Q: What does r2SCAN give for NiAl3SiN5 (Pbam) (remark: the magnetic order is undecided)?
A: The maximum magnetic moment on an individual atom is 1.25 μ_B, the saturation magnetization is 0.11 T, the magnitude of the spin polarization at the Fermi level is 99 % and the energy gain of the FM state over the most stable alternative spin configuration is 0.0 meV per magnetic atom.

Task: estimate the r2SCAN with independent particles and G0W0's gap, at 150 nm result for Mg₃Si₄(BF₄)₆F₁₆ (P-3, #147) (gap: G0W0, wavelength: 150, thickness: 500).
Answer: refractive index at 150 nm (for photon energies below the direct gap) 1.30 and birefringence at 150 nm (if below the direct band gap) 0.002